formula; symmetry; functional; result
YFe2Ni; R-3m; r2SCAN; "EFG tensor eigenvalue V_zz for Fe -5.70 ×10²¹ V/m²; asymmetry parameter η of the Fe EFG tensor 0.38"
Mn7Co; Im-3m; r2SCAN; EFG tensor eigenvalue V_zz for Co 0.00 ×10²¹ V/m²
RbHgICl2; Pmmn; r²SCAN+rVV10; "EFG tensor eigenvalue V_zz for Rb -1.43 ×10²¹ V/m²; asymmetry parameter η of the Rb EFG tensor 0.45; modulus of the rubidium nuclear quadrupole coupling e²Qq/h 4.60 MHz; highest nuclear quadrupole resonance frequency of rubidium 2.38 MHz; EFG tensor eigenvalue V_zz for I 74.4 ×10²¹ V/m²; asymmetry parameter η of the I EFG tensor 0.03"
KEuSe2O8; P-1; r2SCAN; "EFG tensor eigenvalue V_zz for K -1.93 ×10²¹ V/m²; asymmetry parameter η of the K EFG tensor 0.82; modulus of the potassium nuclear quadrupole coupling e²Qq/h 2.82 MHz; highest nuclear quadrupole resonance frequency of potassium 1.56 MHz"
Sn2SrRa3O6; P-3m1; r2SCAN; "EFG tensor eigenvalue V_zz for Sr -3.01 ×10²¹ V/m²; asymmetry parameter η of the Sr EFG tensor 0.00; modulus of the strontium nuclear quadrupole coupling e²Qq/h 22.2 MHz; highest nuclear quadrupole resonance frequency of strontium 3.69 MHz; EFG tensor eigenvalue V_zz for Sn -24.8 ×10²¹ V/m²; asymmetry parameter η of the Sn EFG tensor 0.00"
C14H14Cl2HgN2O; P-1; r²SCAN+rVV10; "EFG tensor eigenvalue V_zz for O 16.2 ×10²¹ V/m²; asymmetry parameter η of the O EFG tensor 0.64; modulus of the oxygen nuclear quadrupole coupling e²Qq/h 10.0 MHz; highest nuclear quadrupole resonance frequency of oxygen 2.82 MHz"
AuAg; I41/amd; r2SCAN; "EFG tensor eigenvalue V_zz for Ag 0.99 ×10²¹ V/m²; asymmetry parameter η of the Ag EFG tensor 0.00"
V4AlSnC2; P-6m2; r2SCAN; "EFG tensor eigenvalue V_zz for Al -3.80 ×10²¹ V/m²; asymmetry parameter η of the Al EFG tensor 0.00; modulus of the aluminum nuclear quadrupole coupling e²Qq/h 13.5 MHz; highest nuclear quadrupole resonance frequency of aluminum 4.04 MHz; EFG tensor eigenvalue V_zz for Sn -26.0 ×10²¹ V/m²; asymmetry parameter η of the Sn EFG tensor 0.00"
InPdY2; P4/mmm; r2SCAN; "EFG tensor eigenvalue V_zz for In -9.85 ×10²¹ V/m²; asymmetry parameter η of the In EFG tensor 0.00; modulus of the indium nuclear quadrupole coupling e²Qq/h 184 MHz; highest nuclear quadrupole resonance frequency of indium 30.6 MHz"
InLa3O6; Cmc21; r2SCAN; "EFG tensor eigenvalue V_zz for In -9.78 ×10²¹ V/m²; asymmetry parameter η of the In EFG tensor 0.46; modulus of the indium nuclear quadrupole coupling e²Qq/h 183 MHz; highest nuclear quadrupole resonance frequency of indium 29.9 MHz"
Ir3ScB4; P63/m; r2SCAN; EFG tensor eigenvalue V_zz for Sc -0.03 ×10²¹ V/m²
PbBi6O4(PO4)4; P-1; r2SCAN; "EFG tensor eigenvalue V_zz for Pb 7.08 ×10²¹ V/m²; asymmetry parameter η of the Pb EFG tensor 0.82"